DFT results

We ran SOGGA on a neutral Te-on-S antisite (Te_S) in a sheet of GaInSTe (36-atom supercell, elemental reference states) (remark: doubtful: it includes the strain energy of another functional's geometry) and found that its energy of formation is 0.43 eV.

We ran r2SCAN+D3(BJ)-ATM on a neutral Sr vacancy defect (v_Sr) in Rh2SrP2 (P3221, No. 154) (30-atom supercell, elemental reference states) and found that its energy of formation is 4.19 eV.

We ran r2SCAN on a neutral Au-on-Mg antisite (Au_Mg) in Au3Mg2Ca3 (P63/mcm, No. 193) (32-atom supercell, elemental reference states) and found that its energy of formation is -0.28 eV.

When a neutral K vacancy defect (v_K) in KRb3H4 (Pm-3m, No. 221) (32-atom supercell, elemental reference states) is calculated with WC, the energy of formation is 2.86 eV.

We ran MS-B86bl on a neutral Hf vacancy defect (v_Hf) (14-fold site) in Zn3Hf5 (P4/mmm, No. 123) (in the hafnium-rich limit, using a cell of 32 atoms) (remark: doubtful: it includes the strain energy of another functional's geometry) and found that its energy of formation is 1.97 eV.

When a neutral La vacancy in LaAg3Zn2 (P6/mmm) (36-atom cell, from the pure elements) is calculated with r2SCAN+SOC (remark: doubtful: it includes the strain energy of another functional's geometry), the energy of formation is 2.54 eV.

When a neutral native Te interstitial (Te_i) in ZnBeTe2 (P3m1, No. 156) (36-atom supercell, elemental reference states) is calculated with PBEsol, the energy of formation is 2.59 eV.

When a neutral Se vacancy (site 1 of 5) in a sheet of Hf2TaSSe5 (27-atom cell, from the pure elements) is calculated with PBEsol, the energy of formation is 3.13 eV.

When a neutral Ge vacancy defect (v_Ge) (site 6 of 8) in SnGe8Si3 (Cm, No. 8) (24-atom supercell, elemental reference states) is calculated with PBEsol (remark: doubtful: it relaxed to a cell whose proportions differ from the given one's by over 8%), the energy of formation is 2.18 eV.

When a neutral Sb vacancy defect (v_Sb) in AlIn3As2Sb2 (Amm2, No. 38) (32-atom supercell, elemental reference states) is calculated with SevenNet-l3i5 (machine-learned potential), the energy of formation is 1.74 eV.

When a neutral Te vacancy (site 1 of 2) in ScInTe2 (R3m) (28-atom cell, from the pure elements) is calculated with r2SCAN, the energy of formation is 3.05 eV.

We ran HSE06 on a neutral native Ge interstitial (Ge_i) in NiHfGe2 (P4/nmm, No. 129) (32-atom supercell, elemental reference states) (remark: doubtful: it includes the strain energy of another functional's geometry) and found that its energy of formation is 3.01 eV.

When a neutral Rh-on-Pu antisite (Rh_Pu) in GaRhPu (P31m, No. 157) (27-atom supercell, elemental reference states) is calculated with PBEsol (remark: not the ground state), the energy of formation is 1.34 eV.

We ran mBEEF on a neutral Li vacancy defect (v_Li) in Ti3LiO6 (R3, No. 146) (40-atom supercell, elemental reference states) (remark: doubtful: it includes the strain energy of another functional's geometry) and found that its energy of formation is 2.12 eV.

When a neutral Se-on-Ag antisite in SrAgCrSe3 (P21/m) (24-atom cell, from the pure elements) is calculated with HSE06 (remark: doubtful: it includes the strain energy of another functional's geometry), the energy of formation is 1.75 eV.

We ran r2SCAN on a neutral Cu vacancy defect (v_Cu) in ZnCuPdLa (R3m, No. 160) (32-atom supercell, elemental reference states) and found that its energy of formation is 0.41 eV.

When a neutral Rh vacancy in Rh2ZnIn5 (P42/m) (32-atom cell, from the pure elements) is calculated with PET-OMAD-S (machine-learned potential), the energy of formation is 1.74 eV.

We ran LDA on a neutral Sn vacancy defect (v_Sn) in Sn3Cd5Se8 (R-3m, No. 166) (32-atom supercell, elemental reference states) (remark: doubtful: it includes the strain energy of another functional's geometry) and found that its energy of formation is 1.19 eV.

When the neutral H interstitial (H_i) in Al2TiHf (P4/mmm, No. 123) (32-atom supercell, elemental reference states) is calculated with rMS-RPBEl (remark: doubtful: it includes the strain energy of another functional's geometry), the energy of formation is 0.11 eV.

We ran r2SCAN+SOC on a neutral Pd-on-Ti antisite (site 3 of 3) in Ti5Pd3 (P4/mmm) (32-atom cell, Ti-rich) and found that its energy of formation is 1.52 eV.

When a neutral S-on-W antisite (3-fold site) in W2V2S5Te3 (Pm) (24-atom cell, from the pure elements) is calculated with rVV10, the energy of formation is 2.28 eV.

When a neutral O vacancy in AgNCO (R-3) (24-atom cell, from the pure elements) is calculated with vdW-DF-cx, the energy of formation is 0.47 eV.

We ran HSE06 on a neutral Se-on-S antisite (Se_S) (site 2 of 3) in a sheet of WNbS3Se (36-atom supercell, elemental reference states) (remark: doubtful: it includes the strain energy of another functional's geometry) and found that its energy of formation is 0.27 eV.

We ran r2SCAN on a neutral Sc vacancy defect (v_Sc) in Sc2SeS (P63/mmc, No. 194) (32-atom supercell, elemental reference states) and found that its energy of formation is 1.46 eV.

We ran r2SCAN+D3(BJ) on a neutral Ga vacancy defect (v_Ga) (site 2 of 3) in Ga2InAs3 (Pmm2, No. 25) (24-atom supercell, elemental reference states) (remark: doubtful) and found that its energy of formation is 3.51 eV.

We ran r2SCAN on a neutral Ta-on-Ti antisite (Ta_Ti) in TiTa2O6 (P42/mnm, No. 136) (36-atom supercell, elemental reference states) and found that its energy of formation is 2.03 eV.

When a neutral Ge vacancy defect (v_Ge) (site 2 of 2) in YGe2TaO8 (I-4m2, No. 119) (36-atom supercell, elemental reference states) is calculated with HSE06 (remark: doubtful: it includes the strain energy of another functional's geometry), the energy of formation is 7.38 eV.

When a neutral Ga-on-Tl antisite (Ga_Tl) in GaTl2LiF6 (P-3m1, No. 164) (30-atom supercell, elemental reference states) is calculated with MACE-MPA-0 (machine-learned potential), the energy of formation is 0.52 eV.

When a neutral Zr-on-I antisite (Zr_I) (3-fold site) in Zr6BI12 (R-3, No. 148) (38-atom supercell, elemental reference states) is calculated with PET-OMAD-S (machine-learned potential), the energy of formation is 3.92 eV.

We ran MACE-MPA-0 (machine-learned potential) on a neutral Nb vacancy defect (v_Nb) (site 2 of 3) in Cr3WNb4N4 (Amm2, No. 38) (24-atom supercell, elemental reference states) and found that its energy of formation is 2.48 eV.

When a neutral S interstitial in K2HSBr (P21/m) (40-atom cell, from the pure elements) is calculated with HSE06, the energy of formation is 0.75 eV.

We ran PBEsol on a neutral Sn vacancy defect (v_Sn) (next to 1 Ge, 2 Si and 1 Sn) in Sn5Ge4Si7 (Pm, No. 6) (32-atom supercell, elemental reference states) and found that its energy of formation is 0.75 eV.